Simulation summary

[ωB97X-D3(BJ)] gaseous ZrCl4(py)⁺, doublet, cation of: tetrachloro(pyridine)zirconium: largest ∠Cl–Zr–N = 145 deg
[ωB97X-D3(BJ)] gaseous ZrCl3(NHtBu)⁻, doublet, anion of: (tert-butylamido)trichlorozirconium: largest ∠Cl–Zr–N = 118 deg